Computed values

Compound & Case & Theory & ²⁷Al quadrupolar coupling constant [MHz] & EFG asymmetry (Vxx − Vyy)/Vzz & ∫(ρ↑ − ρ↓) dV over the atom's Voronoi cell [electrons] & Integrated s spin density inside the atomic PAW sphere [electrons] & p contribution to the site's PAW-sphere spin magnetisation [electrons] & Nd↑ − Nd↓ in the atom's PAW sphere [electrons] \\
\hline
alpha-Al2O3 & substitutional arsenic impurity at the aluminum site, charge -1, spin 1/2, about C3 symmetry, nucleus: Al with 6 O at 1.87 to 1.98 Å, 3.19 Å from the atom with the most spin & HSE06 & 2.32 & 0.00 & 0.010 & -0.001 & -0.001 & 0.001 \\